Calculated properties

## RbSrCO₃F (P6̄m2), +2% biaxial strain in the (10-10) plane, other dimensions held
r2SCAN+D3(BJ)-ATM results
remark: without LO-TO splitting
ω_max(Γ): 1444 cm⁻¹

## W₂IrNi (Pmm2)
DFT (PBEsol) results
remark: doubtful: differences from other cells or methods may come from unequal k-meshes, smearings or other settings; without LO-TO splitting
ω_max(Γ): 230 cm⁻¹

## Ti₅NbC₃N₃ (P3m1)
PET-MAD-S 1.6 (machine-learned potential) results
remark: without LO-TO splitting
ω_max(Γ): 652 cm⁻¹

## GaAl₃As₂PSb (Pm), +0.5% biaxial strain in the (001) plane
GFN1-xTB (tight binding) results
remark: without LO-TO splitting
ω_max(Γ): 403 cm⁻¹